Simulation summary

Q: What does DFT-PBEsol give for ordered Ba0.5Sr0.5Pb2Te3 [#12] (-2.4% uniaxial strain parallel to [010])?
A: The mean atomic volume is 35 Å^3/atom.